Crystal, Space group, Case, Method, Remark, ΔE_sub [eV]
orthorhombic Cd2SnO4, -, "Ge at the Sn position (Ge(Sn)), substituted fraction x = 1/4", DFT-PBEsol, -, 0.17
TaW3S2Se6, Pmm2, "Br at the Se position (Br(Se)) (site 1 of 3), substituted fraction x = 1/12", DFT-HSE06, doubtful: it includes the strain energy of another functional's geometry, 0.99
anorpiment (As2S3), -, "Sb at the S position (Sb(S)) (site 5 of 6), substituted fraction x = 1/24", rVV10, -, 1.48
ordered Mg0.375Zn0.625S, P3m1, "P at the S position (P(S)) (site 5 of 8), substituted fraction x = 1/24", DFT-HSE06, doubtful: it includes the strain energy of another functional's geometry, 3.84
SnS2, I4_1/amd, "Pb at the Sn position (Pb(Sn)), substituted fraction x = 1/8", WC, doubtful: it includes the strain energy of another functional's geometry, 1.30
PbSi3, P-4m2, "In at the Pb position (In(Pb)), substituted fraction x = 1/8", WC, doubtful: it includes the strain energy of another functional's geometry, -0.22
Al2BP2As, P3m1, "Se at the P position (Se(P)) (next to 1 B), substituted fraction x = 1/18", DFT (LDA), doubtful: it includes the strain energy of another functional's geometry, 0.70
KNa2BiBr6, R3, "Li at the Na position (Li(Na)) (site 2 of 2), substituted fraction x = 1/6", DFT-r2SCAN, -, 0.26
FeF3, I4_1/amd, "Mn at the Fe position (Mn(Fe)), substituted fraction x = 1/8", DFT-r2SCAN, -, -0.82
Co2HfSi2, I4/mmm, "Na at the Hf position (Na(Hf)), substituted fraction x = 1/5", OFR2, doubtful: it includes the strain energy of another functional's geometry, 2.53
MgLa3Bi5, P6_3/mcm, "Ge at the Bi position (Ge(Bi)) (8-fold site), substituted fraction x = 1/20", DFT-r2SCAN, -, 0.87
ScZr3Zn8, P3m1, "Ta at the Zr position (Ta(Zr)) (next to 12 Zn and 4 Zr), substituted fraction x = 1/9", r2SCAN+SOC, -, 0.72
Hf5Co2Pt, Fmmm, "Au at the Pt position (Au(Pt)), substituted fraction x = 1/4", DFT-PBEsol, -, 1.23
IrRh, R-3m, "Cu at the Ir position (Cu(Ir)), substituted fraction x = 1/16", MACE-MPA-0 (machine-learned potential), -, 0.33
RhIn2S4, Imma, "N substituting for S (next to 3 In and 1 Rh), 1 in 16", r2SCAN+SOC, doubtful: it includes the strain energy of another functional's geometry, 1.79
PtPd3Al3Si, R3, "Ga at the Pt position (Ga(Pt)), substituted fraction x = 1/4", rMS-RPBEl, doubtful: it includes the strain energy of another functional's geometry, 3.12
CaNiAgGe, P4/nmm, "Ga substituting for Ge, 1 in 8", PET-MAD-S 1.6 (machine-learned potential), -, 0.31
zircon-type LuVO4, I4_1/amd, "P at the O position (P(O)), substituted fraction x = 1/24", DFT-r2SCAN, -, 7.12
Ca2BiS, R-3m, "P at the S position (P(S)), substituted fraction x = 1/7", DFT-r2SCAN, -, 1.51
Cd3Hg3S5Se, P1, "In at the Hg position (In(Hg)) (site 1 of 3), substituted fraction x = 1/9", PET-MAD-S 1.6 (machine-learned potential), -, -1.28
ordered Hg0.25Zn0.75Te, Pmn2_1, "Ag at the Hg position (Ag(Hg)), substituted fraction x = 1/4", DFT-HSE06, doubtful, 0.94
VWCr2, P4/mmm, "Zr at the W position (Zr(W)), substituted fraction x = 1/8", DFT-HSE06, -, 1.68
Sr4HgPb2, R-3m, "Lu at the Sr position (Lu(Sr)) (7-fold site), substituted fraction x = 1/16", MACE-MPA-0 (machine-learned potential), -, 0.88
Sr4CaB3N6, Im-3m, "P at the N position (P(N)), substituted fraction x = 1/12", vdW-DF-cx, doubtful: it includes the strain energy of another functional's geometry, 2.33
Cs2PdSb2, C2/c, "Ir at the Pd position (Ir(Pd)), substituted fraction x = 1/6", r2SCAN+D3(BJ)-ATM, -, 1.62
ordered Ba0.5Sr0.5MgBi2, I4mm, "Pb at the Bi position (Pb(Bi)) (site 2 of 3), substituted fraction x = 1/20", vdW-DF, doubtful: it includes the strain energy of another functional's geometry, 1.02
SnSi2N4, Cc, "C at the N position (C(N)) (site 2 of 4), substituted fraction x = 1/16", DFT-PBEsol, -, 3.02
Cs3FeBr5, I4/mcm, "Cl substituting for Br (next to 1 Fe), 1 in 20", DFT-PBEsol, -, -0.30
Ta3WO6, R3, "V substituting for Ta (site 3 of 3), 1 in 12", r2SCAN+D3(BJ), -, -1.93
ordered In0.25Ga0.5Al0.25As, Pmm2, "Fe at the Ga position (Fe(Ga)) (site 1 of 2), substituted fraction x = 1/8", DFT (LDA), doubtful: it includes the strain energy of another functional's geometry, 2.16
NaSe2, I-42d, "Sr at the Na position (Sr(Na)) (site 1 of 2), substituted fraction x = 1/16", DFT-PBEsol, -, -1.61
Nb2TiMoC4, I-4m2, "Hf at the Mo position (Hf(Mo)), substituted fraction x = 1/4", WC, doubtful: it includes the strain energy of another functional's geometry, -2.17